DFT results

W_Ru substitutional defect at the coincidence-site interface of RuAl(110) and TiN(111) with N termination of TiN, one impurity atom per 1.64 nm², near-coincidence match of 13:21 surface cells, in-plane rotation 11.3°, misfit accommodated by straining TiN 1.7% and -1.2% / r²SCAN (remark: not checked against measurements; an idealized interface, with no sites tried inside the TiN; the host has moments that may be an artifact) / energy to move a solute from a substitutional site in bulk RuAl to the RuAl fracture surface (negative if bound) -1.00 eV